DFT results

GePN3 [P21] was studied in DFT (r2SCAN), where its magnetic moment equals 0.00 μB/atom.